DFT results

Within PBEsol, K₂LiSb (Cmcm) is found to have a direction-averaged hole mass m_h (harmonic mean) of 1.578 mₑ, a shear modulus (VRH average) of 9.11 GPa, an aggregate Young's modulus Y (VRH) of 22.89 GPa, a Poisson's ratio (Hill) of 0.257 and an isotropic aggregate V_P of 3.344 km s⁻¹.
Within HSE06, Pt₃Se (Cmcm) is found to have a theoretical band gap of 0.00 eV.
La₂ScAlO₆ (I4/m) (in the unit cell of La₂LuAlO₆) was studied in PBEsol, where its optical transition energy (median) equals 7.819 eV.
YScNb₃C₄ (Cm) (biaxial ε_∥ = -2.4%, (001) plane) was studied in PET-OMAD-S (machine-learned potential), where its average volume per atom equals 12.8 A^3/atom.
Within r²SCAN, SrCaNI (P-6m2) is found to have an isotropic aggregate V_P of 4.522 km s⁻¹, a v_t (polycrystal) of 2.626 km s⁻¹ and a Θ_D (elastic) of 296.9 K.
Ti2PtS6 (C2/m) (at 6 GPa) was studied in rVV10, where its average volume per atom equals 18.1 A^3/atom.
Fe2CoPd3 (P2/m) was studied in r²SCAN, where its ⟨d_NN⟩ (Pd site, 12-fold coordination) equals 2.679 Å.
Within PBEsol, ZrAu4 (I4/m) (-1% biaxial strain in the (001) plane) is found to have a density of states within about 0.2 eV of the Fermi energy of 0.393 states/eV per atom, an elastic strain energy of 1.074 meV per atom and a mean biaxial stress (tension positive) of -0.903 GPa.
Kr (Fm-3m) (at 4 GPa) was studied in r2SCAN+D3(BJ), where its electron band mass equals 0.37 mₑ. As measured, Kr (solid, Fm-3m) at ambient pressure has an electron mass of 0.5 m_e (from Wannier series of methyl iodide impurity, impurity absorption spectra).
Mo₂As₃ (C2/m) (biaxial ε_∥ = +1.6%, (001) plane) was studied in MS-B86bl, where its theoretical band gap equals 0.00 eV.
Sc₄RhAu₂Ga (R-3m) was studied in MACE-MPA-0 (machine-learned potential), where its elastic constant C44 equals 29.20 GPa, its Poisson's ratio (Hill) equals 0.322, its isotropic aggregate V_P equals 4.014 km s⁻¹, its v_t (polycrystal) equals 2.055 km s⁻¹ and its Θ_D (elastic) equals 257.3 K.
Zn₃SiGe₂C₃S₃ (P31c) was studied in PBEsol, where its formation energy from the elements equals -0.06 eV atom⁻¹.